First-principles data

CdZrCSe [P3m1, #156], (11$\bar{2}$0) facet, 6.0 Å thin film; PBE; ionisation energy: 3.5 eV
KAlMo$_2$O$_8$ (potassium aluminum molybdate) [P$\bar{3}$m1, #164], (10$\bar{1}$0) facet, 9.7 Å thin film; PBE (remark: doubtful: the cell isn't fully relaxed); electron affinity (EA): 5.8 eV
NbCoPb [F-43m], Mo substituting for Nb, 1 in 8; PBEsol; lattice parameter a: 5.969 Å; avg. dopant–NN distance (4 neighbors): 2.558 Å; lattice volume change on a per-atom basis: -0.420 %
CoCrFeO$_4$ [Imma, #74]; PBE+U (remark: not the ground state; doubtful: the result may owe much to the strain of another method's geometry); calculated bandgap: 1.4 eV
CuAlSiSe$_4$ [C2, #5], $\mathrm{Ag_{Cu}}$, 1 out of 6; PBE; lattice parameter a: 7.819 Å; b: 10.86 Å; c: 8.041 Å; avg. dopant–NN distance (4 neighbors): 2.615 Å; lattice volume change on a per-atom basis: 1.432 %
ZnGeAs2 [R3m], neutral As-on-Ge antisite, 28-atom cell; r²SCAN; N(E) within ~0.4 eV of E$_F$: 0.178 states/eV per atom
willemite-II silicon nitride [I$\bar{4}$3d, #220]; PET-OMat-S+D3(BJ) (machine-learned potential); shear modulus (VRH average): 162.5 GPa; E$_{Hill}$: 403.5 GPa; second-order elastic constant C$_{11}$: 398.8 GPa; second-order elastic constant C$_{12}$: 190.7 GPa; second-order elastic constant C$_{44}$: 219.1 GPa; ν$_H$: 0.241; vs measured: Si3N4 (P63/m): Young's modulus = 317 GPa (ceramic, hot-pressed with MgO additive); Si3N4 (hexagonal): Poisson's ratio = 0.25; Si3N4 (phase not stated): shear modulus = 123 GPa (isotropic average)
InAl$_3$O$_6$ [R3, #146], $\mathrm{Pb_{In}}$, 1 out of 4; PBEsol; net spin magnetic moment per cell: 0.926 Bohr magnetons; highest spin magnetic moment among all atomic sites: 0.239 Bohr magnetons
Ba$_2$OS [R$\bar{3}$m, #166], (11$\bar{2}$0) facet, 4.1 Å thin film; optB86b-vdW; electron affinity (EA): 1.9 eV
HgZnSe$_2$ [P6$_3$mc, #186], (10$\bar{1}$0) facet, 3.6 Å thin film; r2SCAN+D3(BJ) (remark: doubtful: it includes the strain energy of another functional's geometry); surface energy γ: 0.3 J/m²
GaAlP$_2$, film with its surfaces parallel to the (11$\bar{2}$0) planes, roughly 8 Å in thickness, a {110} face of the cubic parent, outermost phosphorus substituted with nitrogen; HSE06@PBE; electron affinity (EA): 4.5 eV
D023 zirconium trialuminide, (100) facet, 8.0 Å thin film; r²SCAN; E$_{vac}$ − E$_F$: 4.3 eV; vs measured: ZrAl3 (phase not stated): work function = 3.31 eV (1400 K, approximate)